Simulation summary

* gaseous SiCl3(OMe), name: trichloro(methoxy)silane: ωB97M-V//ωB97X-D3(BJ) Cl 3p share of the extra electron's orbital in the relaxed anion 38 %, Si 3s share of the extra electron's orbital in the relaxed anion 29 %, Si 3p share of the extra electron's orbital in the relaxed anion 24 %, share of the extra electron's orbital in the relaxed anion that lies outside the free atoms' occupied shells 5 %, root-mean-square radius of the extra electron's orbital in the relaxed anion 2.1 Å
* gaseous SO2Cl2, name: sulfuryl chloride: ωB97M-V//ωB97X-D3(BJ) Cl 3p share of the extra electron's orbital in the relaxed anion 52 %, S 3s share of the extra electron's orbital in the relaxed anion 16 %, O 2p share of the extra electron's orbital in the relaxed anion 16 %, S 3p share of the extra electron's orbital in the relaxed anion 11 %, root-mean-square radius of the extra electron's orbital in the relaxed anion 2.1 Å
* gaseous SiCl3(OSiMe3), name: trichloro(trimethylsiloxy)silane: ωB97M-V//ωB97X-D3(BJ) Cl 3p share of the extra electron's orbital in the relaxed anion 38 %, Si 3s share of the extra electron's orbital in the relaxed anion 29 %, Si 3p share of the extra electron's orbital in the relaxed anion 25 %, share of the extra electron's orbital in the relaxed anion that lies outside the free atoms' occupied shells 4 %, root-mean-square radius of the extra electron's orbital in the relaxed anion 2.1 Å
* gaseous PCl5, name: phosphorus pentachloride: ωB97M-V//ωB97X-D3(BJ) Cl 3p share of the extra electron's orbital in the relaxed anion 60 %, P 3s share of the extra electron's orbital in the relaxed anion 25 %, P 3p share of the extra electron's orbital in the relaxed anion 11 %, root-mean-square radius of the extra electron's orbital in the relaxed anion 2.2 Å
* gaseous GeCl3(OSiH3), name: trichloro(siloxy)germane: ωB97M-V//ωB97X-D3(BJ) Cl 3p share of the extra electron's orbital in the relaxed anion 48 %, Ge 4s share of the extra electron's orbital in the relaxed anion 30 %, Ge 4p share of the extra electron's orbital in the relaxed anion 14 %, root-mean-square radius of the extra electron's orbital in the relaxed anion 2.2 Å
* gaseous GeF2Cl2, name: dichlorodifluorogermane: ωB97M-V//ωB97X-D3(BJ) Cl 3p share of the extra electron's orbital in the relaxed anion 43 %, Ge 4s share of the extra electron's orbital in the relaxed anion 33 %, Ge 4p share of the extra electron's orbital in the relaxed anion 12 %, F 2p share of the extra electron's orbital in the relaxed anion 7 %, root-mean-square radius of the extra electron's orbital in the relaxed anion 2.1 Å
* gaseous SiCl3(NHtBu), name: (tert-butylamino)trichlorosilane: ωB97M-V//ωB97X-D3(BJ) Cl 3p share of the extra electron's orbital in the relaxed anion 35 %, Si 3s share of the extra electron's orbital in the relaxed anion 27 %, Si 3p share of the extra electron's orbital in the relaxed anion 26 %, share of the extra electron's orbital in the relaxed anion that lies outside the free atoms' occupied shells 4 %, root-mean-square radius of the extra electron's orbital in the relaxed anion 2.1 Å
* gaseous SiCl3(OiPr), name: trichloro(isopropoxy)silane: ωB97M-V//ωB97X-D3(BJ) Cl 3p share of the extra electron's orbital in the relaxed anion 38 %, Si 3s share of the extra electron's orbital in the relaxed anion 29 %, Si 3p share of the extra electron's orbital in the relaxed anion 24 %, share of the extra electron's orbital in the relaxed anion that lies outside the free atoms' occupied shells 4 %, root-mean-square radius of the extra electron's orbital in the relaxed anion 2.1 Å
* gaseous GeCpCl3, name: trichloro(cyclopentadienyl)germane: ωB97M-V//ωB97X-D3(BJ) Cl 3p share of the extra electron's orbital in the relaxed anion 41 %, Ge 4s share of the extra electron's orbital in the relaxed anion 27 %, Ge 4p share of the extra electron's orbital in the relaxed anion 18 %, C 2p share of the extra electron's orbital in the relaxed anion 9 %, root-mean-square radius of the extra electron's orbital in the relaxed anion 2.3 Å
* gaseous SiCl3(OtBu), name: (tert-butoxy)trichlorosilane: ωB97M-V//ωB97X-D3(BJ) Cl 3p share of the extra electron's orbital in the relaxed anion 38 %, Si 3s share of the extra electron's orbital in the relaxed anion 29 %, Si 3p share of the extra electron's orbital in the relaxed anion 22 %, share of the extra electron's orbital in the relaxed anion that lies outside the free atoms' occupied shells 5 %, root-mean-square radius of the extra electron's orbital in the relaxed anion 2.1 Å
* gaseous SiMeCl3, name: trichloro(methyl)silane: ωB97M-V//ωB97X-D3(BJ) Cl 3p share of the extra electron's orbital in the relaxed anion 35 %, Si 3p share of the extra electron's orbital in the relaxed anion 30 %, Si 3s share of the extra electron's orbital in the relaxed anion 25 %, share of the extra electron's orbital in the relaxed anion that lies outside the free atoms' occupied shells 5 %, root-mean-square radius of the extra electron's orbital in the relaxed anion 2.1 Å